Formula	Case	Functional	Remark	ΔE_rxn (species adsorbed separately) [eV]
reaction chain-C6* → 2 CCC* on Si-terminated IrSi(011) (axes b < a < c)	chain-C6: a chain of bare carbon atoms	optB88-vdW//rev-vdW-DF2	not checked against measurements	0.99